Simulation summary

- SnLu6CaO12 (R3): hybrid DFT (HSE06) volume 13.5 Å³ per atom
- CuCrO4 (Cmcm): r²SCAN+U volume 11.6 Å³ per atom
- Hf2PdO6 (Pca2_1): DFT (r2SCAN) energy of formation -2.65 eV per atom
- Ir2SrO5 (P-1): DFT (r2SCAN) energy of formation -1.44 eV per atom
- NbKSe2 (Cm): r²SCAN+rVV10 bulk modulus 56 GPa
- GeSbSe4 (C2/c): r²SCAN+rVV10 energy of formation -0.26 eV per atom
- Bi2MnHf6 (P-62m): DFT (r2SCAN) largest atomic moment 2.71 μB, magnetisation 0.00 T, size of the spin polarisation at Fermi level 0.00 %, lead of parallel spins over the best other order -33 meV per magnetic atom
- NiMn5Si6 (P3): DFT (r2SCAN) net moment 0.76 μB per atom
- HfAg2GeO5 (P4/nmm): DFT (r2SCAN) energy of formation -1.81 eV per atom
- Zn2Sb2O5 (Pbam), no spin: r²SCAN+U+rVV10 energy of formation -1.53 eV per atom
- Zr4Rb5F21 (P2_1): r²SCAN+rVV10 shear modulus 16 GPa, Young's modulus 41 GPa
- ZrAlMnO5 (P-1): r²SCAN+U volume 11.3 Å³ per atom